{"formula": "Sc2SiTe", "sg": "R-3m", "xc": "Boltzmann equation in r2SCAN", "remark": "without scattering by electrons; metallic, and in good metals electrons carry most of the heat; the lattice part leaves out scattering by electrons, so may be too high", "electronic thermal conductivity at room temperature from the Wiedemann–Franz law (r2SCAN) [W/m-K]": 34.00, "ratio of maximum to minimum directional lattice thermal conductivity at room temperature from the Boltzmann transport equation with the r2SCAN functional": 1.03, "κ_lat along the lowest-conductivity axis (T = 300 K, BTE, r²SCAN) [W/m-K]": 8.75, "Tr(κL)/3 at room temperature from DFT (r2SCAN) and the Boltzmann transport equation [W/m-K]": 8.94}